Computed values

DFT-PBEsol gives orthorhombic Zr3InN in Imma, No. 74 a net magnetic moment μ of 0.0 μB per atom. DFT-HSE06 predicts that rhombohedral NaBa2As in R-3m, No. 166 has a net magnetic moment μ of 0.0 μB per atom. DFT-r2SCAN predicts that triclinic RbHSeO3 in P1, No. 1 has a net magnetic moment μ of 0.0 μB per atom. r2SCAN+rVV10 gives monoclinic SrAu2(SO4)4 in C2/c, No. 15 a net magnetic moment μ of 0.0 μB per atom.